Computed values

At the GLLB-SC level, defect chalcopyrite CdGa2Se4 shows a theoretical minimum direct band gap of 2.551 eV. Measurements on it find a smallest direct gap of 2.5 eV (direct, photoconductivity). According to r2SCAN+rVV10, rutile (TiO2) has a theoretical minimum direct band gap of 2.196 eV. When it is measured, the smallest direct gap is 3.2 eV (rutile). According to GW (G₀W₀@PBE), orthorhombic HfSnO4 (#65) has a theoretical minimum direct band gap of 4.032 eV. According to vdW-DF-cx, tetragonal Cu2GaBTe4 (#82) has a theoretical minimum direct band gap of 0.937 eV. At the DFT-HSE06 level, Zr2HfO6 (P-3m1) (at 10 GPa) shows a theoretical minimum direct band gap of 5.427 eV. At the HSE03 level, trigonal CdZnO2 (#156) (biaxially strained by +4.5% in the (0001) plane) shows a theoretical minimum direct band gap of 1.148 eV. According to DFT-HSE06, trigonal Ge2Sc2Te5 (#164) (biaxially strained by +2% in the (0001) plane) has a theoretical minimum direct band gap of 1.031 eV. At the HSE06@PBE level, a freestanding sheet of TlGaSe2 shows a theoretical minimum direct band gap of 1.565 eV. At the DFT-r2SCAN level, SnSiO4 (Pmmm) (at 20 GPa) shows a theoretical minimum direct band gap of 3.128 eV. According to LAK, Hf2ZrSiO8 (Cmmm) has a theoretical minimum direct band gap of 3.232 eV. According to DFT-HSE06, tetragonal Ba2SnTiO6 (#99) has a theoretical minimum direct band gap of 4.349 eV. At the HSEsol level, orthorhombic CdMn2O4 (#70) shows a theoretical minimum direct band gap of 2.926 eV and a maximum site-projected spin moment of 3.760 μB.